DFT results

Formula & Case & Theory & Remark & Result \\
\hline
amorphous InGaZnO4 of low density (5.24 g/cm³) & Zn atom (bonded to 5 O; to 4 O without the defect; 2.69 Å from the defect) at interstitial H (charge -1; as a hydroxyl; nearest metals Zn at 2.5 Å, In at 2.7 Å, Zn at 2.7 Å, Ga at 3.0 Å and Zn at 3.2 Å) & r2SCAN & such values missed their lab check; a learned potential made the glass; metals trap two of the electrons, and in HSE06 such forms are almost never as stable as charge +1; includes a lasting rearrangement of the glass & nuclear quadrupole coupling constant C_Q of ⁶⁷Zn -20.1 MHz; quadrupolar asymmetry 0.47 \\
zinc-blende carborundum & Gd atom occupying a C lattice site, charge +3, Gd relaxed off the site, no free-carrier scattering, 1e20 defects/cm³ & r2SCAN + T-matrix and Boltzmann transport & this method missed its lab check on dopants that give free carriers; the defect's scattering is probably a little low & mode-averaged phonon-defect scattering rate at ν = 2 THz 13 ns⁻¹; mode-averaged phonon-defect scattering rate at ν = 3 THz 110 ns⁻¹; mode-averaged phonon-defect scattering rate at ν = 4 THz 300 ns⁻¹; mode-averaged phonon-defect scattering rate at ν = 6 THz 92 ns⁻¹; mode-averaged phonon-defect scattering rate at ν = 8 THz 210 ns⁻¹; mode-averaged phonon-defect scattering rate at ν = 12 THz 180 ns⁻¹ \\